Task: estimate the ωB97M-V//ωB97X-D3(BJ) result for removal of one neutral oxygen atom from gaseous Nb(O)H₃⁻ to leave NbH₃⁻ (remark: not checked against measurements; unsure, as CCSD(T) disagrees).
Answer: ΔE_diss(0 K) 8.07 eV

Q: What does ωB97M-V//ωB97X-D3(BJ) give for the gas-phase fragmentation of precursor ion W(CO)₅(NH₃)⁺ to product ion W(CO)₅⁺ and neutral NH₃ (remark: not checked against measurements; far from the other functionals)?
A: The ΔE_diss(0 K) is 2.14 eV.

Q: What does ωB97M-V//ωB97X-D3(BJ) give for the breakup of the free negative ion InClBr⁻ into InBr and Cl⁻ fragments (remark: not checked against measurements)?
A: The ΔE_diss(0 K) is 1.65 eV.

Task: estimate the ωB97M-V//ωB97X-D3(BJ) result for the gas-phase fragmentation of precursor ion PH₂(CF₃)⁺ to product ion PH₂⁺ and neutral CF₃ (remark: not checked against measurements).
Answer: ΔE_diss(0 K) 2.58 eV

Q: What does ωB97M-V//ωB97X-D3(BJ) give for the unimolecular decomposition Ru(CO)₄(PH₃)⁻ → PH₃ + Ru(CO)₄⁻ in vacuum (remark: not checked against measurements; the ion is at best metastable)?
A: The ΔE_diss(0 K) is -0.20 eV.

Q: What does ωB97M-V//ωB97X-D3(BJ) give for the gas-phase dissociation MoCl4(NEt2)⁺ → MoCl3(NEt2) + Cl⁺ (remark: not checked against measurements; far from the other functionals; the ion is at best metastable)?
A: The ΔE_diss(0 K) is 6.79 eV.

Task: estimate the ωB97M-V//ωB97X-D3(BJ) result for the gas-phase dissociation Hf(NEtMe)3⁺ (rearranged) → Hf(NEtMe)2⁺ (rearranged) + NEtMe (remark: not checked against measurements).
Answer: ΔE_diss(0 K) 4.29 eV

Task: estimate the ωB97M-V//ωB97X-D3(BJ) result for removal of one neutral hydrogen atom from gaseous SnHBr⁻ to leave SnBr⁻ (remark: not checked against measurements).
Answer: ΔE_diss(0 K) 2.60 eV

Q: What does ωB97M-V//ωB97X-D3(BJ) give for the gas-phase dissociation AlCl(OtBu)⁻ → AlCl⁻ + OtBu (remark: not checked against measurements)?
A: The ΔE_diss(0 K) is 4.74 eV.

Task: estimate the ωB97M-V//ωB97X-D3(BJ) result for the gas-phase dissociation Te(tBu)⁺ → Te⁺ + tBu (remark: not checked against measurements).
Answer: ΔE_diss(0 K) 3.00 eV

Q: What does ωB97M-V//ωB97X-D3(BJ) give for removal of one neutral chlorine atom from gaseous SbCl₂(SH)⁻ to leave SbCl(SH)⁻ (remark: not checked against measurements)?
A: The ΔE_diss(0 K) is 3.33 eV.

Task: estimate the ωB97M-V//ωB97X-D3(BJ) result for the gas-phase dissociation MoCp2(OMe)2⁻ (rearranged) → MoCp2(OMe)⁻ + OCH3 (remark: not checked against measurements; a ground state's spin is unsure).
Answer: ΔE_diss(0 K) 2.30 eV